Computed values

DFT (r2SCAN) run on Zr2Te (space group Pnma), (100) surface, ending in Te over Zr and Zr finished: scalar surface stress ½ Tr f (positive if tensile) = 0.4 N/m
DFT (r2SCAN) run on rock-salt SnAs (110) surface, outermost layer a half layer of SnAs, subsurface SnAs finished: scalar surface stress ½ Tr f (positive if tensile) = 0.7 N/m
DFT (r2SCAN) run on Na (211) surface (space group Im-3m), outermost layer a half layer of Na, subsurface Na finished: scalar surface stress ½ Tr f (positive if tensile) = 0.0 N/m
DFT (r2SCAN) run on La3Ni2In3 (001) surface (space group C2/m), outermost layer a half layer of In, subsurface La finished: scalar surface stress ½ Tr f (positive if tensile) = 0.5 N/m